r2SCAN+rVV10 with HSE06 band edges run on NaHF2(11-20) with a TiAlN2(001) [rock salt (100)] overlayer (remark: this method failed a lab check: a barrier's change between two metals on one substrate) finished: Schottky barrier to the conduction band = 1.08 eV, Schottky barrier to the valence band = 8.33 eV
r2SCAN with HSE06 band edges run on PtSi on 4H-SiC(000-1) (remark: this method failed its lab check) finished: Schottky barrier to the conduction band = 1.51 eV, Schottky barrier to the valence band = 1.62 eV
r2SCAN with HSE06 band edges run on ScNiSi on InAs(110) (remark: this method failed its lab check) finished: Schottky barrier to the conduction band = -0.56 eV, Schottky barrier to the valence band = 0.81 eV
r2SCAN+rVV10 with HSE06 band edges run on BaTiF6(01-12) with a HgIn(01-12) overlayer (remark: this method failed a lab check: a barrier's change between two metals on one substrate) finished: Schottky barrier to the conduction band = 0.53 eV, Schottky barrier to the valence band = 6.10 eV
r2SCAN+rVV10 with HSE06 band edges run on Sn(100) on YVO4(100) (zircon structure) finished: Schottky barrier to the conduction band = 0.30 eV
r2SCAN with HSE06 band edges run on Si(110) covered by Y3Si5, with Ir segregation (remark: this method failed its lab check) finished: Schottky barrier to the conduction band = 0.57 eV, Schottky barrier to the valence band = 0.55 eV
r2SCAN with HSE06 band edges run on AlGaN2(0001) covered by Ba (remark: this method failed its lab check) finished: Schottky barrier to the conduction band = 1.22 eV, Schottky barrier to the valence band = 2.96 eV
r2SCAN with HSE06 band edges run on 4H-SiC(0001) covered by Tm (remark: this method failed its lab check; 4f levels left out) finished: Schottky barrier to the conduction band = 1.34 eV, Schottky barrier to the valence band = 1.79 eV
r2SCAN+rVV10 with HSE06 band edges run on ZrSiO4(110) with a PtCoO2(11-20) overlayer (remark: this method failed a lab check: a barrier's change between two metals on one substrate) finished: Schottky barrier to the conduction band = 1.94 eV, Schottky barrier to the valence band = 4.55 eV
r2SCAN with HSE06 band edges run on InP(001) covered by NbB2 (remark: this method failed a lab check: a barrier's change between two contacts on one III–V crystal; this method failed a lab check: a barrier's change between two nitrides or other such compounds on Si or Ge) finished: Schottky barrier to the conduction band = 0.24 eV, Schottky barrier to the valence band = 1.10 eV
r2SCAN with HSE06 band edges run on H-terminated diamond(001) covered by Zr2Rh (remark: this method failed its lab check) finished: Schottky barrier to the conduction band = 4.07 eV, Schottky barrier to the valence band = 1.23 eV
r2SCAN+rVV10 with HSE06 band edges run on PtTe/1L SnS (remark: this method failed a lab check: a barrier's change between two contacts, against spectra) finished: Schottky barrier to the conduction band = 1.466 eV, Schottky barrier to the valence band = 0.672 eV